First-principles data

compound; space group; system; theory; remark; total magnetization of the cell [Bohr magnetons]; maximum site-projected spin moment [Bohr magnetons]
LuScSi2O7; C2; substitutional Cd on the Sc site, 1 in 4; PBE; -; 1; 0.108
KBa3Ru2O9; P6_3/mmc; neutral Ru vacancy, 30-atom cell; r2SCAN; doubtful: the moment doesn't fit the electron count, so bands are partly filled on this k-mesh; 7.874; 1.175
C; -; F substituting for C in a sheet, 1 in 32; PBEsol; doubtful; 0.333; 0.035
Mg2Zn3O5; R3m; Mn substituting for Zn (site 3 of 3), 11.1% Mn; PBEsol; -; 4.962; 4.265
Co2AlO4; Imma; neutral O vacancy (next to 2 Al and 2 Co), 28-atom cell; PBE; -; 0.001; 2.449
NbFeSb; F-43m; neutral Cu interstitial, 24-atom cell; mBJ; doubtful: the moment doesn't fit the electron count, so bands are partly filled on this k-mesh; 0.778; 0.243
Sc3InN4; I4/mmm; substitutional Hg on the In site, 1 in 4; LDA; doubtful; 0.182; 0.046
MgCd3Zn2S6; P3m1; substitutional In on the Zn site (site 2 of 2), 1 in 6; PBEsol0; doubtful; 0.500; 0.166
In4TeSe2S; P3m1; substitutional Br on the S site, 1 in 4; LDA; doubtful; 0.001; 0.000
InGaS2; P-6m2; neutral In vacancy, 32-atom cell; PBE+D3; doubtful: the moment doesn't fit the electron count, so bands are partly filled on this k-mesh; 0.552; 0.050
In2GaAlO6; P-6m2; Pb substituting for In, 1 in 6; PBE; doubtful: the moment doesn't fit the electron count, so bands are partly filled on this k-mesh; 0.694; 0.113
tausonite (SrTiO3); -; neutral O vacancy, 40-atom cell; PBE+U; doubtful: the moment doesn't fit the electron count, so bands are partly filled on this k-mesh; 1.263; 0.250